Calculated properties

crystal  space group  method  result
ZrTi<sub>3</sub>Bi<sub>2</sub>  No. 12  r²SCAN  number of 4d electrons per zirconium atom in filled states 3.2; occupied Zr 4d band center relative to the Fermi level -1.96 eV; number of 3d electrons per titanium atom in filled states 2.9; occupied Ti 3d band center relative to the Fermi level -1.27 eV; number of 6s electrons per bismuth atom in filled states 1.7; occupied Bi 6s band center relative to the Fermi level -11.57 eV
tetragonal URu₂Zn  P4/mmm, #123  r²SCAN  avg. Im ε<sub>inter</sub> for λ from 800 to 2500 nm 43
SrYAuSe<sub>2</sub>S  No. 63  r²SCAN  effective mass of electrons along the crystallographic a axis 0.33 m_0; electron effective mass along the b axis 0.35 m_0; electron effective mass along [001] 0.42 m_0
HfZr<sub>2</sub>TiN  No. 123  r²SCAN  ρλ along the worst axis 19.4 ×10⁻¹⁶ Ω m²